Calculated properties

We ran rev-vdW-DF2//r2SCAN+rVV10 on the reaction Ru(tmm)(CO)3 → Ru(tmm)(CO)2* + CO (Ru(tmm)(CO)3 = tricarbonyl(trimethylenemethane)ruthenium) at a full inhibitor layer of bis(dimethylamino)dimethylsilane (bound by SiMe2(NMe2)2 + H* → SiC4H12N* + C2H7N; 2.0 per nm²) on β-Si3N4(0001) with 6.0 OH and 6.0 NH per nm² (1.50 nm² cell) (remark: not checked against measurements; from a constrained structure, not a true saddle; the slab has a lower form) and found that its apparent activation energy relative to the separated reactants is 3.50 eV, its energy barrier with respect to the adsorbed state is 3.85 eV and its ΔETS, inhibited minus uninhibited surface, each at its best site is 2.27 eV.
When the reaction O-H* + Ru(EtCp)(NC4H4) → O-Ru(EtCp)* + pyrrole (Ru(EtCp)(NC4H4) = (ethylcyclopentadienyl)(pyrrolyl)ruthenium) at a full inhibitor layer of acetic acid (bound by AcOH + OH* → C2H3O2* + H2O; 3.4 per nm²), less one molecule per cell, on amorphous SiO2 with 4.1 OH per 100 Å² of surface (1.45 nm² surface unit cell) is calculated with rev-vdW-DF2//r2SCAN+rVV10 (remark: not checked against measurements; one patch of a glass that a learned potential made; the slab has a lower form), the apparent activation energy relative to the separated reactants is 0.32 eV, the energy barrier with respect to the adsorbed state is 1.35 eV, the ΔETS, inhibited minus uninhibited surface, each at its best site is 0.74 eV, the reaction energy to the adsorbed products, relative to the separated reactants is 0.14 eV and the overall reaction energy, separated reactants to separated products is 0.69 eV.
When the reaction Hf(NMe2)4 → Hf(NMe2)3* + NMe2* (Hf(NMe2)4 = tetrakis(dimethylamido)hafnium) at a full inhibitor layer of benzenethiol (bound by PhSH → C6H5* + S* + ½ H2; 1.9 per nm²) on clean (0001) surface of ruthenium (1.57 nm² surface unit cell) is calculated with optB88-vdW//r2SCAN+rVV10 (remark: not checked against measurements; an unconfirmed saddle; the inhibitors move aside, over an unknown barrier), the apparent activation energy relative to the separated reactants is 0.95 eV, the energy barrier with respect to the adsorbed state is 1.98 eV and the ΔETS, inhibited minus uninhibited surface, each at its best site is 3.52 eV.
We ran HSE06-D3(BJ)//r2SCAN+rVV10 on the reaction O-H* + HfCl4 → O-HfCl3* + HCl at a full inhibitor layer of HCOOH (bound by HCOOH + OH* → CHO2* + H2O; 6.7 per nm²), less one molecule per cell, on amorphous HfO2 with 6.7 OH per 100 Å² of surface (1.19 nm² surface unit cell) (remark: not checked against measurements; from a constrained structure, not a true saddle; one patch of a glass that a learned potential made) and found that its apparent activation energy relative to the separated reactants is 1.06 eV, its energy barrier with respect to the adsorbed state is 2.44 eV and its ΔETS, inhibited minus uninhibited surface, each at its best site is 2.82 eV.
We ran r2SCAN+rVV10 on the reaction [C2H3O2]* + WF6 → F* + [C2H3O2]WF5* at a full inhibitor layer of acetic acid (bound by AcOH + OH* → C2H3O2* + H2O; 5.4 per nm²), less one molecule per cell, on amorphous Al2O3 with 7.2 OH per 100 Å² of surface (1.11 nm² surface unit cell) (remark: not checked against measurements; one patch of a glass that a learned potential made; the reference layer relaxed to a lower form; the slab has a lower form) and found that its apparent activation energy relative to the separated reactants is 0.08 eV, its energy barrier with respect to the adsorbed state is 0.63 eV and its reaction energy to the adsorbed products, relative to the separated reactants is -0.11 eV.
When the reaction CHO2* + H2O → HCOOH + OH* at a full inhibitor layer of HCOOH (bound by HCOOH → CHO2* + ½ H2; 6.7 per nm²) on clean (111) surface of copper (1.48 nm² surface unit cell) is calculated with r2SCAN+rVV10 (remark: this method missed its lab check on layers' densities and losses), the apparent activation energy relative to the separated reactants is -0.21 eV, the reaction energy to the adsorbed products, relative to the separated reactants is -0.22 eV, the overall reaction energy, separated reactants to separated products is 0.32 eV and the ΔE_des (gaseous product) is 0.53 eV.
We ran rev-vdW-DF2//r2SCAN+rVV10 on the reaction AlEt3 → AlEt2* + Et* (AlEt3 = triethylaluminium) at a full inhibitor layer of (dimethylamino)trimethylsilane (bound by SiMe3(NMe2) → SiC5H14N* + ½ H2; 2.0 per nm²), less one molecule per cell, on clean (110) surface of tungsten (1.48 nm² surface unit cell) (remark: not checked against measurements) and found that its apparent activation energy relative to the separated reactants is -2.01 eV, its energy barrier with respect to the adsorbed state is 0.24 eV, its ΔETS, inhibited minus uninhibited surface, each at its best site is 0.25 eV and its reaction energy to the adsorbed products, relative to the separated reactants is -2.18 eV.
We ran optB88-vdW//r2SCAN+rVV10 on the reaction Mo(PhEt)2 → C16H19Mo* + H* (by C-H scission; Mo(PhEt)2 = bis(ethylbenzene)molybdenum) at a full inhibitor layer of butanal (bound by butanal → C4H7O* + ½ H2; 5.9 per nm²) on clean (110) surface of molybdenum (1.54 nm² surface unit cell) (remark: not checked against measurements; an unconfirmed saddle) and found that its apparent activation energy relative to the separated reactants is 2.34 eV, its energy barrier with respect to the adsorbed state is 3.21 eV and its ΔETS, inhibited minus uninhibited surface, each at its best site is 5.20 eV.